First-principles data

tetragonal AsCa₂PPbSn in P4mm by HISS → density of states within about 0.2 eV of the Fermi level 0.194 states/eV per atom
tetragonal Al₄Co₃Pt in P4/mmm by r2SCAN → density of states within about 0.2 eV of the Fermi level 0.289 states/eV per atom, shear modulus (Hill average) 119.1 GPa, Young's modulus (Hill average) 298.5 GPa, elastic constant C11 383.4 GPa, elastic constant C12 82.57 GPa, elastic constant C13 149.5 GPa